First-principles data

unsupported (110) nanosheet comprising 8 cationic layers of orthorhombic Pca21-HfO₂, polar along c, peroxide formed by adding 1 O to each face of the 36 Å² cell | r²SCAN on r²SCAN+rVV10 geometries (remark: not checked against measurements) | surface energy per unit area (mean of both faces, relative to the crystal and free O2 at 0 K): 1.84 J/m^2 | formation energy relative to monoclinic P21/c bulk and gas-phase O₂ at 0 K: 586.1 meV per cation | energy of the parent bulk crystal relative to the bulk monoclinic (P21/c) phase: 61.7 meV per cation | adsorption energy per O atom as peroxide, relative to the bare film and O₂ (negative if favorable): 0.045 eV | abs. face-to-face vacuum-level offset: 1.84 eV
a free-standing (-101) film of 7 cation layers cut from monoclinic (P21/c) Hf0.5Zr0.5O2, Hf and Zr in alternate planes, bare | HSE06 on r²SCAN+rVV10 geometries (remark: not checked against measurements) | surface energy per unit area (mean of both faces): 1.42 J/m^2 | ΔE vs. bulk monoclinic (P21/c): 443.1 meV per cation | abs. face-to-face vacuum-level offset: 0.01 eV
free-standing (001) slab of tetragonal (P42/nmc) ZrO₂ with 6 cation layers, indexed in a 3.6 × 3.6 × 5.2 Å basis, double-sided HCl adsorption, 2 per side per 26 Å² cell | r²SCAN on r²SCAN+rVV10 geometries (remark: not checked against measurements) | surface energy per unit area (mean of both faces, relative to the crystal and free HCl at 0 K): -0.16 J/m^2 | formation energy relative to monoclinic P21/c bulk and gas-phase HCl at 0 K: 36.6 meV per cation | energy of the parent bulk crystal relative to the bulk monoclinic (P21/c) phase: 79.8 meV per cation | binding energy per adsorbed HCl relative to the pristine film (negative for favorable binding): -1.246 eV